First-principles data

1. a free-standing (0001) film of 3 cation layers cut from wurtzite (P63mc) AlN, 2×2 cell, with 1 × (N³⁻ added on the positive face and N³⁻ taken off on the negative face) per 33 Å² cell: r2SCAN+rVV10 (remark: not checked against measurements) ⟨dM–N⟩ for μ_3-N at the positive polar surface 1.91 angstrom, avg. Bader charge of N (CN = 3, +P surface) -2.08 e, ⟨dM–N⟩ for μ_4-N at the positive polar surface 1.91 angstrom, avg. Bader charge of N (CN = 4, +P surface) -2.39 e
2. wurtzite GaN (11-20) slab model (space group P63mc, 10 cation layers, no substrate), pristine surfaces, 2D lattice optimized, areas of the initial as-cut cell: r2SCAN+rVV10 (remark: not checked against measurements) mean surface M–(μ_3-N) bond distance 1.87 angstrom, ⟨q_Bader⟩ of surface N_3c -1.53 e